| Formula | Space group | System | Theory | Remark | Result |
|---|---|---|---|---|---|
| triclinic Na<sub>2</sub>MnP<sub>2</sub>O<sub>7</sub> | P-1 | silver at the sodium position (AgNa) (5-fold site), substituted fraction x = 1/8 | GW (G0W0 from r2SCAN) | - | calculated width of the largest electronic gap close to E<sub>F</sub> 5.481 eV; calculated occupied-unoccupied gap 5.481 eV |
| monoclinic CaFeO<sub>2</sub>Cl | C2/m | - | B3LYP | not the ground state | calculated width of the largest electronic gap close to E<sub>F</sub> 2.726 eV; calculated occupied-unoccupied gap 2.726 eV; highest spin magnetic moment among all atomic sites 4.109 μB |
| tetragonal FrMnSb | P4/nmm | silicon at the antimony position (SiSb), substituted fraction x = 1/8 | HISS | doubtful | calculated width of the largest electronic gap close to E<sub>F</sub> 0.468 eV |
| Ruddlesden-Popper Ba<sub>2</sub>ZrO<sub>4</sub> | - | - | HISS | - | calculated width of the largest electronic gap close to E<sub>F</sub> 5.472 eV; calculated occupied-unoccupied gap 5.472 eV |
| monoclinic Sr<sub>2</sub>HfPtO<sub>6</sub> | C2/m | neutral platinum on the strontium site (PtSr), supercell of 30 atoms | HSE06 | - | calculated width of the largest electronic gap close to E<sub>F</sub> 2.146 eV; calculated occupied-unoccupied gap 2.146 eV |
| trigonal HfZr<sub>2</sub>S<sub>4</sub>Se<sub>2</sub> | P-3m1 | - | r2SCAN+D3(BJ) | - | calculated width of the largest electronic gap close to E<sub>F</sub> 0.870 eV; calculated occupied-unoccupied gap 0.870 eV |
| ScBiSb2Te6 | R3m | Zn substituting for Bi, 1 in 4 | HSE06+D3(BJ) | - | calculated width of the largest electronic gap close to E<sub>F</sub> 0.669 eV; calculated occupied-unoccupied gap 0.000 eV |
| orthorhombic RbKPdBr<sub>4</sub> | Pmmm | iodine at the bromine position (IBr), substituted fraction x = 1/16 | HSE06 | - | calculated width of the largest electronic gap close to E<sub>F</sub> 2.587 eV; calculated occupied-unoccupied gap 2.587 eV |